Computed values

Within r²SCAN + Kubo-Greenwood on PBEsol geometries, random substitution of aluminum by silicon in copper dialuminide (CuAl2) (I4/mcm) (11.9 per 100 lattice sites, or 18% of the Al sites, atoms at rest, averaged over directions) is found to have a residual resistivity of 13.9 μΩ cm and a residual resistivity per defect concentration of 1.2 μΩ cm per % of sites.